Computed values

formula & system & method & remark & result \\
\hline
the reaction MoO2Br2* → MoO2Br* + Br* on Mo(110) precovered with 10.7 CO per nm² & 1.12 nm² cell & harmonic transition-state theory on RPBE//rev-vdW-DF2 & the saddle has no imaginary mode on a rigid slab; any barrier to entering the layer is left out; may be too fast, as any rise to the separated fragments isn't counted & common logarithm of the reaction probability per surface collision from the gas phase at 300 °C, layer blocking not included -32.0 \\
one Ca atom on free-standing monolayer 1H-WSe2 with O in place of one Se of the upper face & - & HSE06+rVV10 on r2SCAN+rVV10 geometries & not checked against measurements; assumes that the spin changes freely & ΔE‡ for downward passage through the sheet, relative to the landing site on the upper face 4.50 eV; crossing barrier from the lower face to the upper face, with the landed adatom as initial state 3.51 eV \\
the reaction 1/3 AlH3(N(CH3)3)(g) + 1/4 [CuCl]4(g) → Cu(s) + 1/3 AlCl3(g) + 1/3 N(CH3)3(g) + 1/2 H2(g) & - & rev-vdW-DF2 & this method missed its lab check, putting depositions too far uphill & electronic energy change of the reaction, ΔE -1.13 eV; Gibbs free energy of reaction at 200 °C and 1 bar partial pressure of each gas -1.43 eV; Gibbs free energy of reaction at 300 °C and 1 bar partial pressure of each gas -1.49 eV; Gibbs free energy of reaction at 400 °C and 1 bar partial pressure of each gas -1.55 eV \\
uncovered (0001) face of ruthenium & band of the Al-C stretch of CH3 bonded to Al (one mode per cell) at the reacting site after the step AlMe2(OiPr) → AlMe(OiPr)* + Me*, 1.0 nm² cell & PBEsol & such values missed their lab check in r2SCAN+rVV10; the product may have lower forms & harmonic frequency 631 cm-1 \\
chlorine atom adsorbed on Al/Ir-terminated IrAl (110) with a prior Cl coverage of 7.8 per nm² & 1.02 nm² cell & RPBE//rev-vdW-DF2 & the same calculation in rev-vdW-DF2 missed its lab check on clean surfaces; the layer rearranges into a higher form than its reference, and a lower one may exist & adsorption energy E_ads (negative = bound) -1.36 eV; adsorption energy difference from the bare surface (positive if weaker) 1.42 eV \\
lone niobium atom on a free-standing one-layer 1H-WS2 membrane with a top-side S vacancy dimer & - & HSE06+rVV10 on r2SCAN+rVV10 geometries & the same calculation in r2SCAN+rVV10 missed its lab check & E_ads at the most favorable site, referenced to the isolated atom, positive for binding 5.93 eV; energy at the top of the pass-through barrier, relative to the atom far from the sheet -1.68 eV; energy at the most stable site relative to an adatom on the pristine sheet -3.83 eV; energy of the penetration transition state referenced to the adatom on the pristine sheet 0.42 eV \\
alpha-cristobalite SiO2 (101) surface carrying 4.9 × 10¹⁴ single silanols/cm² & band of the bend of OH bonded to Si (mixed with the Si-O stretch of OH bonded to Si; motion of the slab's own bonds; the lower in wavenumber of 2 such; one mode per cell) at the reacting site after the step O-SiMe3* + [AlMe2(OiPr)]2 → O-Al2Me3(OiPr)2* + SiMe4 (earlier: SiMe3(NMe2) binds at O-H and loses NMe2 as HNMe2), 1.6 nm² cell & r2SCAN+rVV10 & the product may have lower forms & share of the assigned vibration in the band 41 % \\
α-Al2O3(0001) slab with O exchanged for 2 F at a density of 7.3 per nm², starting from the clean surface & recoil ejection of AlF from the surface, kick along the outward normal to the group AlF as a whole, which has 1 Al-O and 2 Al-F bonds to the surface and whose Al lies 0.88 Å below the highest atom, 1.37 nm² cell at 0 K, one trajectory after a recoil of 8.51 eV, the departing fragment being the kicked atoms with any ligands that hung on them, less any that have broken away & r2SCAN molecular dynamics & - & spin moment integrated in the departing fragment's atomic spheres at 8.84 fs 0.00 Bohr magnetons; spin moment integrated in the departing fragment's atomic spheres at 19.64 fs 0.00 Bohr magnetons; spin moment integrated in the departing fragment's atomic spheres at 33.35 fs 0.00 Bohr magnetons; spin moment integrated in the departing fragment's atomic spheres at 54.24 fs 0.00 Bohr magnetons; spin moment integrated in the departing fragment's atomic spheres at 77.17 fs 0.00 Bohr magnetons; spin moment integrated in the departing fragment's atomic spheres at 112.55 fs 0.00 Bohr magnetons \\